Calculations on W3Te5S (space group Cm) with r2SCAN+rVV10 yield a formation energy per atom of -0.21 eV/atom.
With PET-OMat-S (machine-learned potential), we obtain for Fe3Rh (space group Pm-3m) (remark: not the ground state) a formation energy per atom of 0.05 eV/atom.
Calculations on HfNb5 (space group Cmmm) with PET-OMat-S (machine-learned potential) yield a formation energy per atom of 0.04 eV/atom.
Calculations on FePt2Pd (space group P4/mmm) with DFT-r2SCAN (remark: not the ground state) yield a formation energy per atom of -0.26 eV/atom.
Calculations on CaNiPN (space group P4/nmm) with DFT-PBEsol yield a formation energy per atom of -1.07 eV/atom.
With DFT-PBEsol, we obtain for Pd2Cu3In (space group P-62m) a formation energy per atom of -0.17 eV/atom.
Calculations on ScGaN2 (space group P1) with DFT-PBEsol yield a formation energy per atom of -1.07 eV/atom.
Calculations on PbSn2ZnTe4 (space group C2/m) with OFR2 (remark: doubtful: it includes the strain energy of another functional's geometry) yield a formation energy per atom of -0.27 eV/atom.
With DFT-PBEsol, we obtain for V2Rh (space group Fd-3m) a formation energy per atom of -0.20 eV/atom.
With DFT-HSE06, we obtain for Mg2Cd5S7 (space group R3m) a formation energy per atom of -1.01 eV/atom.
With DFT-PBEsol, we obtain for Sn2CuIn (space group P4/mmm) a formation energy per atom of 0.20 eV/atom.
Calculations on Ga4As3Sb (space group P3m1) with DFT-r2SCAN yield a formation energy per atom of -0.36 eV/atom.